DFT results

## FeAu7 (space group Im-3m)
revPBE results
density of electronic states g(E) within roughly 0.2 eV on either side of the Fermi level: 0.820 states/eV per atom
spin polarization around the Fermi energy: -54.73 %
max. atomic spin moment ms: 3.092 μB